[r2SCAN+rVV10] BuSH adsorbed on Si(100)-(2×1), with one H on each dimer atom, coverage 0.85 per nm², intact: shortest adsorbate-surface H···H contact (non-bonded) = 2.22 angstrom
[r2SCAN+rVV10] HCOOH/H:4H-SiC(0001), with each top-layer Si bonded to a single H, coverage 1.02 per nm², intact: shortest adsorbate-surface H···H contact (non-bonded) = 1.97 angstrom, largest change in C-O bond length on adsorption = -0.004 angstrom, largest change in O-H bond length on adsorption = 0.003 angstrom, largest change in C-H bond length on adsorption = 0.001 angstrom
[r2SCAN+rVV10] butane adsorbed on α-cristobalite SiO2(101) with 4.9 single silanols per nm², coverage 0.61 per nm², intact: shortest adsorbate-surface H···H contact (non-bonded) = 2.22 angstrom